Q: What does PBE give for ordered CdS0.5Se0.375Te0.125 in Pm (+1% uniaxial strain along [001])?
A: The calculated bandgap energy is 0.15 eV.